DFT results

Compound & Symmetry & Functional & Remark & Formation energy [eV/atom] & measured \\
\hline
ZrPtS$_{2}$Se$_{2}$ & P2/m & r2SCAN meta-GGA & doubtful: it includes the strain energy of another functional's geometry & -0.97 & - \\
Ir2AgCuAl12 & P3m1 & DFT (PBEsol) & - & -0.27 & - \\
CuIn$_{2}$Al$_{3}$O$_{8}$ & Cm & SevenNet-l3i5 (machine-learned potential) & - & -2.13 & - \\
BaSrHfZrO$_{6}$ & P4/nmm & SevenNet-0 (machine-learned potential) & - & -3.33 & - \\
Ca2Zn2S3Se & P3m1 & PET-MAD-S 1.6+D3(BJ) (machine-learned potential) & - & -1.50 & - \\
ScPb$_{2}$TaO$_{6}$ & Amm2 & DFT (PBE) & - & -2.35 & - \\
NbP2O6 & Pbca & DFT (PBEsol) & - & -1.89 & - \\
HP3-SiS$_{2}$ & - & PBE+D3 & - & -0.72 & SiS2 (Ibam): formation enthalpy = -250.6 kJ/mol (298 K) \\